Computed values

Calculations on Nb2WCN2 (Pm) with SevenNet-l3i5 (machine-learned potential) yield a volume of 12 Å³ per atom. With MACE-MPA-0 (machine-learned potential), we obtain for Cs4BiVCl12 (R-3m) a formation energy of -1.6 eV per atom.